Simulation summary

[r²SCAN+rVV10//rev-vdW-DF2] Co(CH3)Cl adsorbed on the Al/Co-terminated CoAl(110) surface (remark: the same calculation in rev-vdW-DF2 missed its lab check; the energy of spin polarization is rev-vdW-DF2's; the slab's lower magnetic state isn't used): formation energy relative to Co(s), CH4(g), HCl(g) and H2(g) = 0.21 eV
[RPBE//rev-vdW-DF2] PH adsorbed on Ni-terminated δ-Ni2Si(100) (axes b < a < c) (remark: the same calculation in rev-vdW-DF2 missed its lab check): E_form using PH3 gas and H2 gas as references = -0.78 eV
[rev-vdW-DF2] AlH2(N(CH3)3) adsorbed on Al-terminated RuAl(100) (remark: this method missed its lab check): formation energy relative to Al(s), CH4(g), NH3(g) and H2(g) = 1.35 eV
[DFT (r2SCAN)] interstitial O near the interface of amorphous SiO2 on amorphous InGaZnO4, 3.2 Å into the amorphous InGaZnO4 from interface 2, bonded to 2 In + 1 O at charge +1, bonded to 3 In + 1 Zn at charge -2, Fermi level at the VBM of amorphous InGaZnO4, against O2 molecules (remark: one site in one model; includes a wider rearrangement of the stack; not checked against measurements): ΔE_f, charge state +1 = -0.16 eV, ΔE_f, charge state 0 = 0.40 eV